Calculated properties

According to DFT-r2SCAN, a neutral silicon vacancy defect in SrPd4Si (Pmma, no. 51) (24-atom supercell) has a mean outward relaxation of the nearest neighbours around the defect of 0.042 angstrom and a largest atomic shift in the host crystal of 0.308 angstrom.